First-principles data

According to GGA-PBEsol, a neutral O vacancy in PuO2 [Fm-3m] (24-atom cell, Pu-rich) has a formation energy of -0.94 eV. According to HSE06, a neutral Mg-on-Ag antisite (site 1 of 3) in Sr2MgAg4Ga3 [P-4m2] (30-atom cell, from the pure elements) (remark: doubtful: it includes the strain energy of another functional's geometry) has a formation energy of 0.01 eV. According to WC, a (010) slab of HgK₂Cl₄ [No. 12] (slab thickness = 6.2 Å) has a valence band maximum below the vacuum level of 5.29 eV. At the LDA level, a (100) slab of In₄CuAg₂ [No. 12] (slab thickness = 11.9 Å) shows an average DOS within approximately ±0.2 eV of the Fermi level of 0.368 states/eV per atom. At the HSE06 level, Bi4S3O3 [Cc] shows a computed VBM–CBM gap of 1.94 eV. According to r²SCAN, a (11-20) slab of Cd₂MgS₂Te [No. 156] (slab thickness = 6.4 Å) has a valence band maximum below the vacuum level of 5.78 eV. At the PET-OMAD-S (machine-learned potential) level, CuLiHPS₄ [No. 1] shows a ΘD (elastic) of 308.5 K. According to r²SCAN, a (110) slab of Si₂C [No. 141] (slab thickness = 5.7 Å) (remark: doubtful: the reference from which the result counts may be unsound) has a surface energy per unit area of 2.22 J m-2.